First-principles data

1. ordered In0.5Al0.5As0.5P0.5 in P3m1: DFT (PBE) density 4.123 g/cm³, mean distance to the nearest neighbour 2.458 Å, lattice constant a 4.124 Å, lattice constant c 6.772 Å, mean distance from the P site to its 4 nearest neighbours 2.511 Å
2. ordered W0.5Mo0.5S2, 2D sheet, -1% in-plane biaxial strain: Stillinger-Weber (force field) energy relative to the unstrained cell 2.603 meV/atom, mean in-plane stress, positive in tension -1.523 N/m
3. rock-salt TiC in Fm-3m: GFN1-xTB (tight binding) bulk modulus 273 GPa [measured: bulk modulus 242 GPa (NaCl structure, from elastic constants)]
4. tetragonal barium titanate in P4mm, under uniaxial strain of +1% in the [100] direction: DFT-LDA energy relative to the unstrained cell 0.954 meV/atom, uniaxial stress, positive in tension 2.541 GPa
5. perovskite potassium zinc fluoride: MS2 theoretical band gap 3.9 eV
6. ordered Sn0.5Si0.5C in P3m1: DFT (PBE) lowest optical phonon at the zone centre (negative if imaginary) 87.51 cm⁻¹
7. CrVSe4 in Imma, under 2 GPa: r2SCAN meta-GGA theoretical band gap 0.0 eV
8. Cu2SeBr2 in Pmmm, under 1 GPa: DFT-LDA volume 23 Å³ per atom
9. MnFeCo6 in P4/mmm, at 3 GPa: DFT (PBE) density of states within about 0.2 eV of the Fermi level 1.615 states/eV per atom, spin polarisation near the Fermi level 8.95 %, largest spin moment on one atom 2.390 μB
10. ordered In0.75Ga0.25As0.5Sb0.5 in R3m, under uniaxial strain of +1% in the [11-20] direction: DFT (PBE) volume 32 Å³ per atom
11. Ag2Sb2S3Te3 in Cm: LAK (remark: doubtful: it includes the strain energy of another functional's geometry) energy of formation -0.1 eV per atom
12. CuAl2O2S2 in Imma, under uniaxial strain of +1% in the [010] direction: DFT (PBEsol) longest distance from Al to its first shell of neighbours 1.954 Å, mean transverse strain -0.167 %
13. Fe2SbTe in P-6m2: DFT (PBEsol) longitudinal speed of sound in a polycrystal 4.942 km/s, transverse speed of sound in a polycrystal 2.820 km/s, elastic Debye temperature 364.1 K
14. SbTeI in P21/c: r²SCAN+D3(BJ) mean distance from the Sb site to its 4 nearest neighbours 3.013 Å
15. ordered Hf0.5Ti0.5S2, 2D sheet, +3% in-plane biaxial strain: WC theoretical smallest direct gap 0.644 eV
16. Zn2AsI in P-6m2, at 1 GPa: DFT (PBEsol) volume 21 Å³ per atom
17. RuRh in P2/m, +2.25% biaxial strain parallel to (010): PET-OMAD-S (machine-learned potential) volume 14 Å³ per atom
18. Co3NiSi8 in Cmmm, under uniaxial strain of +2% in the [100] direction: PET-OMat-S (machine-learned potential) volume 13 Å³ per atom
19. Fe2PtNi9 in P4/mmm: DFT (PBEsol) net moment 1.0 μB per atom
20. NaLiAs2Se4 in Cm, +2% uniaxial strain along [010]: mBJ theoretical smallest direct gap 0.700 eV
21. ordered Ga0.75Al0.25P in Amm2, +1% biaxial strain parallel to (001): PBE0@PBE theoretical band gap 2.9 eV
22. ordered GeSe0.5Te0.5, 2D sheet, +3% in-plane biaxial strain: DFT-LDA mean electron mass 0.24 electron masses
23. NiZnInSb in P3m1: r2SCAN meta-GGA theoretical band gap 0.0 eV
24. ordered In0.5Al0.5P0.5Sb0.5 in Pmm2: PBE+D3(BJ) (remark: doubtful: it includes the strain energy of another functional's geometry) energy of formation -0.2 eV per atom
25. AlBN2 in Cm, -0.5% biaxial strain parallel to (001): PW91 theoretical band gap 2.2 eV
26. HgMnTe2 in R3m: PET-OMat-S (machine-learned potential) (remark: not the ground state) lowest optical phonon at the zone centre (negative if imaginary) 27.41 cm⁻¹
27. Ta2CN in Pmmm, ordered P4/mmm structure: DFT (PBE) volume 11 Å³ per atom
28. Na2LiGa3S3Se3 in P31c: DFT (PBE) volume 20 Å³ per atom
29. SbVSe2Te2 in P2/m: PBE+D3(BJ) net moment 0.0 μB per atom
30. TaSnW2S8 in Pmm2: PBE+D3(BJ) density 6.729 g/cm³, mean distance to the nearest neighbour 2.452 Å, lattice constant a 3.303 Å, lattice constant b 12.02 Å, lattice constant c 5.745 Å, mean distance from the Sn site to its 6 nearest neighbours 2.570 Å
31. indium phosphide in P6_3/mmc: DFT (PBE) density of states within about 0.2 eV of the Fermi level 0.365 states/eV per atom, mean Fermi velocity 6.564 10⁵ m/s, energy relative to the zinc blende structure 304.5 meV/atom
32. RhCu in P-6m2: r2SCAN meta-GGA density of states within about 0.2 eV of the Fermi level 0.962 states/eV per atom, mean Fermi velocity 3.961 10⁵ m/s, spin polarisation near the Fermi level -45.98 %, largest spin moment on one atom 0.596 μB